Calculated properties

When Mg3Zr12O2 [P-3c1] is calculated with r2SCAN meta-GGA, the density is 5.58 g/cm3, the crystal binding energy relative to isolated atoms is 5.30 eV/atom and the Fermi-level density of states is 0.80 per eV per atom.